Computed values

At the r2SCAN with HSE06 band edges level, VCoSi/AlN(10-10) (remark: this method failed its lab check) shows a Schottky barrier height for electrons of 2.52 eV and a Schottky barrier height for holes of 3.09 eV.